First-principles data

We ran GAM on orthorhombic B2CoIr2Sc (Cccm) (+2% biaxial strain parallel to (010)) and found that its volume is 12 Å³ per atom.
When rhombohedral cesium azide (CsN3) (R-3m) is calculated with SG4, the mean electron mass is 0.86 electron masses.
We ran DFT-LDA on rhombohedral Cu3S2 (R32) (constrained to the Pd3S2 lattice) and found that its density of states within about 0.2 eV of the Fermi level is 1.036 states/eV per atom.
When cubic InO6RuSr2 (Fm-3m) is calculated with SCAN+rVV10 (remark: not the ground state), the mean electron mass is 1.63 electron masses.
We ran r2SCAN+rVV10 on LuScTe2BrCl (Pmm2) (+3% biaxial strain in the (001) plane) and found that its volume is 33 Å³ per atom.
We ran DFT (PBEsol) on cubic O8SnZn6 (Fm-3m) and found that its energy of formation is -1.4 eV per atom.
We ran DFT (PBEsol) on tetragonal CaMg2NP (P4/mmm) and found that its bulk modulus is 84 GPa.
We ran DFT-LDA on Ba2HgO2Cl2 (C2/m) (remark: doubtful) and found that its hole mass (harmonic mean over directions) is 2.805 m_e.
When hexagonal antimony selenobromide (SbSeBr) (P6_3mc) is calculated with SCAN+rVV10, the energy of formation is -0.5 eV per atom.
When tetragonal MnPt2Ti (I4/mmm) is calculated with SevenNet-l3i5 (machine-learned potential) (remark: without LO-TO splitting), the top optical phonon is 240 cm⁻¹.
We ran PBEsol+DMFT on WMo3S6Te2 (P3m1) (-1.2% biaxial strain in the (0001) plane) and found that its largest lasting moment of a d shell in the paramagnet is 0.016 μB and its largest instantaneous moment of a d shell is 1.751 μB.
We ran HSE06 hybrid DFT on tetragonal Au3Cu (I4/mmm) and found that its lowest optical phonon at the zone centre (negative if imaginary) is 73.60 cm⁻¹.
When hexagonal tungsten(III) oxide (W2O3) (P6_3/mmc) is calculated with vdW-DF-cx, the energy of formation is -1.2 eV per atom.
When hexagonal NSc2 (P6_3mc) is calculated with r2SCAN meta-GGA, the lattice constant a is 3.226 Å, the lattice constant c is 10.70 Å, the density is 3.580 g/cm³, the mean distance to the nearest neighbour is 2.218 Å and the shortest distance from Sc to another atom is 2.204 Å.
When Ag4Pd2GaAl (P-6m2) is calculated with r2SCAN meta-GGA, the density is 8.929 g/cm³, the mean distance to the nearest neighbour is 2.661 Å, the lattice constant a is 4.322 Å, the lattice constant c is 8.518 Å and the mean distance from the Ag site to its 11 nearest neighbours is 2.866 Å.
We ran HSE06 hybrid DFT on monoclinic ordered KI1.5Br0.5 (C2/m) and found that its mean electron mass is 0.71 electron masses.